First-principles data

- Mg2NiB6 (Pbam): r²SCAN (remark: the magnetic order is undecided) magnetic moment per atom 0.00 μB per atom
- NaCa7Ni15O20(PO6)(O2)7 (Pm): r2SCAN+U (remark: the magnetic order is undecided) magnetic moment per atom 0.29 μB per atom
- CsNi12CuZn9Sb2 (P4/mmm): r²SCAN magnetic moment per atom 0.00 μB per atom
- Ca3(AsO4)2 (C2/c): r²SCAN magnetic moment per atom 0.00 μB per atom
- cubic gallium nitride: r2SCANh magnetic moment per atom 0.00 μB per atom
- Ba4Al5SiAsO12 (I-4): r²SCAN magnetic moment per atom 0.00 μB per atom
- tetragonal BaO2 (I4/mmm): HSE06 magnetic moment per atom 0.00 μB per atom
- NbNi6Ga (Pm-3m): r²SCAN magnetic moment per atom 0.00 μB per atom
- K2Cu2Ni3AlO12 (C2/m): r²SCAN (remark: the magnetic order is undecided) magnetic moment per atom 0.15 μB per atom
- La4C9 (R3c): r2SCAN+rVV10 magnetic moment per atom 0.00 μB per atom
- Zr16InC8Te7 (P-6m2): r²SCAN magnetic moment per atom 0.00 μB per atom
- SrCaNi2B2N2 (P4/nmm): r2SCAN+rVV10 magnetic moment per atom 0.00 μB per atom
- KSc4GeS4 (R-3m): r²SCAN magnetic moment per atom 0.00 μB per atom
- HgCd2O3 (R-3m): r²SCAN magnetic moment per atom 0.00 μB per atom
- Tl2Sr(SeO4)2 (R-3m): r2SCAN+rVV10 magnetic moment per atom 0.00 μB per atom
- ZnAl (P4/nmm): r²SCAN magnetic moment per atom 0.00 μB per atom
- BaSc31S32 (P4/mmm): r²SCAN magnetic moment per atom 0.00 μB per atom
- RbKNaTlF6 (P21): r²SCAN magnetic moment per atom 0.00 μB per atom
- selenium dioxide (P21): r2SCAN+rVV10 magnetic moment per atom 0.00 μB per atom
- KNa11Rh6F36 (P321): r²SCAN (remark: the magnetic order is undecided) magnetic moment per atom 0.00 μB per atom
- Ca15Ge9O32 (P1): r²SCAN magnetic moment per atom 0.00 μB per atom
- BaAc4NiS4 (Cmcm): PBEsol magnetic moment per atom 0.00 μB per atom
- UW4Te11O48 (P-1): r2SCANh magnetic moment per atom 0.00 μB per atom
- Ni4SiO6 (Pmma): r2SCAN+U magnetic moment per atom 0.00 μB per atom